{"formula": "monoclinic Pd2Ni3", "sg": "C2/m", "case": "(001) surface, 10.9 Å film", "xc": "EAM (force field)", "specific surface energy [J/m2]": 1.76}
{"formula": "tetragonal CoCu2", "sg": "I4/mmm", "case": "(001) surface, 5.5 Å film", "xc": "PET-OMat-S (machine-learned potential)", "specific surface energy [J/m2]": 1.60}
{"formula": "tetragonal ordered Zr0.5Ti0.5N", "sg": "P4/mmm", "case": "(110) surface, 11.0 Å film", "xc": "LDA (VWN)", "remark": "doubtful: it includes the strain energy of another functional's geometry", "specific surface energy [J/m2]": 1.65}
{"formula": "trigonal ordered Cd0.5Hg0.5Te", "sg": "P3m1", "case": "(11-20) surface, 9.2 Å film", "xc": "PET-OMat-S (machine-learned potential)", "specific surface energy [J/m2]": 0.11}
{"formula": "orthorhombic ordered Hf0.4Zr0.2Ti0.4N", "sg": "Imm2", "case": "(010) surface, 6.6 Å film", "xc": "DFT (LDA)", "remark": "doubtful: it includes the strain energy of another functional's geometry", "specific surface energy [J/m2]": 1.84}
{"formula": "PtAl", "sg": "P4/mmm", "case": "(110) surface, 13.7 Å film", "xc": "DFT (PBEsol)", "remark": "doubtful: it includes the strain energy of another functional's geometry", "specific surface energy [J/m2]": 1.11}
{"formula": "cotunnite-type CaH2", "sg": "Pnma", "case": "(010) surface, 7.1 Å film", "xc": "DFT (LDA)", "remark": "doubtful: it includes the strain energy of another functional's geometry", "specific surface energy [J/m2]": 0.84}
{"formula": "wurtzite zinc monoselenide", "case": "(11-20) surface, 6.1 Å film", "xc": "Stillinger-Weber (force field)", "specific surface energy [J/m2]": 0.95, "lab value": "ZnSe (F-43m): surface energy = 0.6 J/m² ((110) face, fracture energy, fracture experiments)"}
{"formula": "wurtzite CdTe", "sg": "P63mc", "case": "(10-10) surface, 15.9 Å film", "xc": "r²SCAN+D4", "remark": "doubtful: it includes the strain energy of another functional's geometry", "specific surface energy [J/m2]": 0.32}
{"formula": "LuCoMnSi2", "sg": "I-4m2", "case": "(100) surface, 7.7 Å film", "xc": "PET-OMat-S (machine-learned potential)", "specific surface energy [J/m2]": 1.95}
{"formula": "SnO2", "sg": "P3121", "case": "(0001) surface, 10.4 Å film", "xc": "DFT (PBE)", "specific surface energy [J/m2]": 0.46}
{"formula": "vacancy-ordered double perovskite Rb2SnBr6", "sg": "Fm-3m", "case": "(111) surface, 12.3 Å film", "xc": "DFT (PBEsol)", "specific surface energy [J/m2]": 0.06}
{"formula": "cubic Ta4InTe4Se4", "sg": "F-43m", "case": "(001) surface, 16.8 Å film", "xc": "DFT (r2SCAN)", "specific surface energy [J/m2]": 0.18}
{"formula": "CuPt-ordered In0.5Al0.5P", "case": "(11-20) surface, 6.0 Å film", "xc": "PET-OMAD-S (machine-learned potential)", "specific surface energy [J/m2]": 0.85}
{"formula": "tetragonal AuTlSe2", "sg": "I-4m2", "case": "(100) surface, 9.1 Å film", "xc": "PET-OMAD-S (machine-learned potential)", "remark": "doubtful: the cells may differ in a second way, such as a distortion that only some of them made, so their differences needn't come from the stated change", "specific surface energy [J/m2]": 0.08}
{"formula": "monoclinic Pt3Se4Te2", "sg": "C2/m", "case": "(010) surface, 7.7 Å film", "xc": "PET-OMAD-S (machine-learned potential)", "specific surface energy [J/m2]": 0.98}
{"formula": "Pb2CdS2Se", "sg": "P-3m1", "case": "(10-10) surface, 14.2 Å film", "xc": "SevenNet-0 (machine-learned potential)", "specific surface energy [J/m2]": 0.27}
{"formula": "trigonal Fe2Ni", "sg": "P-3m1", "case": "(10-11) surface, 9.9 Å film", "xc": "EAM (force field)", "specific surface energy [J/m2]": 1.56}
{"formula": "metallic silver", "case": "(001) surface, 12.0 Å film", "xc": "SCC-DFTB (tight binding)", "specific surface energy [J/m2]": 1.21, "lab value": "Ag (Fm-3m): mean surface energy = 1.14 J/m²"}
{"formula": "tetragonal AuPS4", "sg": "I-4", "case": "(100) surface, 9.8 Å film", "xc": "DFT (r2SCAN)", "remark": "doubtful: it includes the strain energy of another functional's geometry", "specific surface energy [J/m2]": -0.23}
{"formula": "ZnWO4", "sg": "P2/c", "case": "(001) surface, 10.0 Å film", "xc": "DFT (r2SCAN)", "remark": "doubtful: it includes the strain energy of another functional's geometry", "specific surface energy [J/m2]": 1.06}
{"formula": "L11 CuNi", "case": "(11-20) surface, 5.0 Å film", "xc": "MACE-MPA-0 (machine-learned potential)", "specific surface energy [J/m2]": 1.99}
{"formula": "Cu2Sb-type manganese aluminum germanide", "sg": "P4/nmm", "case": "(100) surface, 9.7 Å film", "xc": "MACE-MPA-0 (machine-learned potential)", "specific surface energy [J/m2]": 1.42}
{"formula": "MnP-type palladium monogermanide", "case": "(010) surface, 3.6 Å film", "xc": "PET-OMat-S (machine-learned potential)", "specific surface energy [J/m2]": 0.78}